Computed values

crystal  system  functional  remark  nearest surface Ru distance from adsorbate C [angstrom]  length of the longest C-C bond within the adsorbed species [angstrom]
CH3C(CH)CHC(CH2)CH3 adsorbed on Ru(10-15) precovered with 13.3 O per nm²  1.35 nm² cell  rev-vdW-DF2  the layer rearranges into a higher form than its reference, and a lower one may exist; the search may have missed a lower arrangement of the layer  2.06  1.50